First-principles data

compound, space group, case, method, remark, result
As7Lu2Ni12, P-6, r²SCAN geometry, r2SCAN with spin–orbit coupling, -, average Fermi velocity 2.11 ×10⁵ m/s
"Pca2_1 HfO2:(La,Gd) with 6.25% La and 6.25% Gd on the cation sublattice and 3.12% charge-compensating V_O on the O sublattice", -, "fully relaxed, one Hf28La2Gd2O62 SQS, lowest unconstrained polarization switching pathway found for 32 f.u.", r2SCAN+rVV10, not checked against measurements, polarization reversal barrier 14.4 meV per formula unit
clean TiN(100), -, "reaction [C2H6N]* + Ru(EtCp)(dmpd) → dmpd* + [C2H6N]Ru(EtCp)* (Ru(EtCp)(dmpd) = (2,4-dimethylpentadienyl)(ethylcyclopentadienyl)ruthenium) at a full inhibitor layer of bis(dimethylamino)dimethylsilane (bound by SiMe2(NMe2)2 → SiC4H12N* + C2H6N*; 1.1 per nm²), less one molecule per cell,, slab cell with a surface area of 1.78 nm²", optB88-vdW//r2SCAN+rVV10, "not checked against measurements; a structure isn't fully relaxed; from a constrained structure, not a true saddle; its electronic state is in doubt", E_TS − E(separated reactants) 2.73 eV; activation energy from the adsorbed state 4.02 eV
amorphous HfF4, -, "reaction Hf* + F* + HCOOH(g) → Hf(HCOO)* + HF(g) at a top Hf atom (originally bonded to 6 F), A = 1.39 nm² per surface cell", ωB97M-V//r2SCAN+rVV10, not checked against measurements; one site of one small amorphous model, reaction energy of the ligand's uptake -0.41 eV
bond scission of adsorbed SiICH2CHCH2 that gives CH2CHCH2* and SiI* on the Si-terminated (111) surface of NiSi2, -, -, harmonic transition-state theory on rev-vdW-DF2, "this method missed its lab check on barriers; no saddle, as the path falls straight to the products", "log10 of the rate constant of the forward reaction in s⁻¹ at 200 °C 6.9; log10 of the rate constant of the forward reaction in s⁻¹ at 300 °C 8.2; log10 of the rate constant of the forward reaction in s⁻¹ at 400 °C 9.1; log10 of the reverse rate coefficient in s⁻¹ per surface site at 300 °C, for unit coverages of the reacting species 10.8"
H3PO4-aided reaction of Si(NHSiH3)(NH2)2-NH2 (SiN cluster model) with liquid water to break the Si-N bond, -, "explicit solvation by 3 further H2O, 1 mol dm⁻³ etchant, by an associative mechanism", LC-ωPBE-D3(BJ)/SMD//B3LYP-D4, this method missed its lab check; the change with temperature is unreliable; ωB97M-V's Si-N barriers are far below those from measured etch rates, log10 of the per-bond transition state theory rate in s⁻¹ at 80 °C in 1 M etchant 8.0; log10 of the per-bond transition state theory rate in s⁻¹ at 160 °C in 1 M etchant 8.8
decomposition of surface-bound CHCHCCH2O to surface-bound CCHCCH2O and hydrogen adatom on Ru(10-11), -, -, rev-vdW-DF2, this method missed its lab check, forward activation barrier from the adsorbed reactant 0.70 eV
dissociation of adsorbed N2H4 into adsorbed NH2NH and H on Cl-precovered Mo(110) (8.9 Cl atoms per nm²), -, lateral cell area: 1.12 nm², RPBE//rev-vdW-DF2, "the layer rearranges into a higher form than its reference, and a lower one may exist; the barrier may be too high, as the path starts above the reactants' lowest state; the reactant is unbound in this method, so this means little", forward activation barrier from the adsorbed reactant 1.22 eV
V_O near the SiO2/GaN interface on the polar faces of GaN, -, "Ga-face (0001) GaN/a-SiO2 interface 1, site 1.2 Å into the SiO2, bonded to 1 Ga + 1 Si", hybrid DFT (HSE06), one site in one model; a metastable level; this method missed its lab check, "E_t − E_v (+1/0), a-SiO2 3.08 eV; depth of the (+1/0) defect level below the conduction band edge of amorphous SiO2 4.39 eV"
a-SiOₓ with x = 1.5 and one extra La atom, -, "charge state q = 0, lowest-energy site per supercell, averaged over supercells", PBEsol on r2SCAN geometries, not checked against measurements; the glass is a bond-switching model, solution energy with bulk lanthanum as the reference state 0.08 eV; solution energy (atomic La reference) -4.67 eV
amorphous Ga2O3, -, "Ga atom (bonded to 5 O at 1.92 to 1.99 Å), melt-quench model no. 3, without defects", r2SCAN with semicore states, such values missed their lab check; a learned potential made the glass, nuclear quadrupole coupling constant C_Q of ⁷¹Ga 22.4 MHz
[TaF2(OH)3(H2O)] species in an aqueous medium, -, "distorted octahedral coordination, spin singlet", B3LYP-D4/C-PCM with no outer waters, -, highest ν_harm 3883 cm⁻¹
cubic Y2O3, Ia-3, "vacancy of O, net spin 0 μB at charge +2 and 1 μB at charge +1", hybrid DFT (HSE06), such values missed their lab check, "Franck–Condon relaxation energy in charge state +2 after a vertical transition from charge state +1 1.02 eV; Huang–Rhys factor on the q = +2 potential energy surface, starting from the q = +1 structure 28; effective phonon energy ħΩ in charge state +2, along the +2/+1 configuration coordinate 30 meV; Franck–Condon relaxation energy in charge state +1 after a vertical transition from charge state +2 1.05 eV; Huang–Rhys factor on the q = +1 potential energy surface, starting from the q = +2 structure 28; effective phonon energy ħΩ in charge state +1, along the +2/+1 configuration coordinate 32 meV"
Ge–Si bond cleavage in Ge(SiH3)2(OH)-SiH3 (a cluster model of SiGe) by HF2⁻ in aqueous solution, -, "with 3 extra water molecules treated explicitly, 1 mol L⁻¹ etchant, direct pathway involving no adduct", ωB97M-V/SMD//B3LYP-D4, this method missed its lab check, E_el(reactant complex) − E_el(separated reactants) -36.4 kJ/mol; E_el(product complex) − E_el(separated reactants) -67.6 kJ/mol
(100)-oriented Si0.5Ge0.5 in the 2×1 dimer reconstruction with one chemisorbed H at every dimer atom, -, "C atom (in C2H5O; bonded to 2 H, O and C) of reacted MeCHO (turned into C2H5O (with H from the slab, on Si)), surface concentration Γ = 0.82 nm⁻²", r2SCAN on r2SCAN+rVV10 geometries, one random arrangement of the alloy; other products may be lower, "C Bader charge (ground state) 0.49 e; Bader charge of C with the core hole (hole charge included) -0.56 e; screening electrons gained by the adsorbate with the core hole (Bader count, which overstates charge transfer) 0.17"
dissociation of adsorbed Mo(NH2)F into adsorbed Mo(NH2) and F on Mo/N-terminated β-Mo2N(001), -, -, r2SCAN+rVV10//rev-vdW-DF2, the same calculation in rev-vdW-DF2 missed its lab check; the program warned about an electronic state, forward activation barrier from the adsorbed reactant 1.04 eV
six-coordinate site of α-AlF3(01-12), -, "ligand transfer F* + TiCl4 → Cl* + TiFCl3, which hands Cl to a top Al atom (originally bonded to 6 F), A = 1.92 nm² per surface cell", transition-state theory on ωB97M-V//r2SCAN+rVV10, r2SCAN+rVV10 missed its lab check on barriers; a higher saddle may lie on the way; a lower path may exist; the products lie above the transition state, log10 of the reaction rate per free site (s⁻¹) from the gas at 1 Torr and 350 °C 1.9; log10(k/s⁻¹) from the adsorbed state at 150 °C -2.3; log10(k/s⁻¹) from the adsorbed state at 250 °C 0.8; log10(k/s⁻¹) from the adsorbed state at 350 °C 2.9
NH2 on the mixed cobalt/silicon-terminated CoSi2 (110) surface, -, -, rev-vdW-DF2, this method missed its lab check, "E_f (vs. NH3(g), H2(g)) -1.04 eV"
Al, Fm-3m, "Zn on Al's site next to a vacancy of Al, in the lowest form on its migration path", DFT (r2SCAN), a rival form or path lies close; the same calculation in PBEsol missed its lab check, lowest principal elastic dipole moment (positive sign: defect expands the lattice) -3.6 eV; middle principal value of the elastic dipole tensor P_ij (positive = expands the crystal) -3.1 eV; maximum eigenvalue of the elastic dipole tensor P_ij (positive = expansive) -3.1 eV
diamond cubic Si, -, "carbon at an interstitial site, charge q = 0, n_def = 1×10²⁰ cm⁻³", r2SCAN + T-matrix and Boltzmann transport, "this method missed its lab check; rough, as its electronic state depends on the k-points; rough, as an atom is too loosely held to be harmonic", lattice thermal conductivity at 300 K with a boundary scattering length of 20 nm 13.0 W m-1 K-1; lattice thermal conductivity at 300 K with a boundary scattering length of 100 nm 23.9 W m-1 K-1; lattice thermal conductivity at 300 K with a boundary scattering length of 1000 nm 35.7 W m-1 K-1
amorphous In-Ga-Zn oxide (In:Ga:Zn = 2:1:1), -, "In atom (bonded to 6 O; 3.98 Å from the defect) at interstitial H (charge -1; as H on metal; nearest metals In at 1.9 Å, In at 1.9 Å, In at 2.9 Å, Zn at 3.3 Å and Ga at 3.4 Å)", HSE06 on r2SCAN geometries, "such values missed their lab check, which had only other elements; a learned potential made the glass; usually not the lowest form at this charge", ¹¹⁵In C_Q 177 MHz
Hf site occupied by Al in a stack of amorphous HfO2 between two TiN(001) contacts with an extra 5.2 O per nm², -, "3.1 Å from the electrode's outer plane at interface 1, in the amorphous HfO2, at a site bonded to 1 N + 7 O, 8.6×10¹³ per cm²", DFT (PBEsol), one site in one model; the defect moves or rebonds away from this site; includes a wider rearrangement of the stack; only its sign was checked against measurements, "ΔΦ_e, positive for increasing effective work function 0.08 eV"
F⁺ fragment ion production via e⁻ + SeOF → SeO + F⁺ + 2e⁻ in the gas phase, -, -, B2GP-PLYP-D3(BJ)//ωB97X-D3(BJ), not checked against measurements, "E_th (thermochemical, 0 K) 20.66 eV"
NiAl, Pm-3m, "under a constant hydrostatic pressure of 4 GPa, in tension along [100], other stresses relaxed, stress and strain counted from the hydrostatic state", DFT (PBEsol), -, true tensile stress at 1% strain 1.10 GPa; true tensile stress at 2.5% strain 2.50 GPa; true tensile stress at 5% strain 4.36 GPa; true tensile stress at 7.5% strain 5.87 GPa; true tensile stress at 10% strain 7.26 GPa; true tensile stress at 12.5% strain 8.47 GPa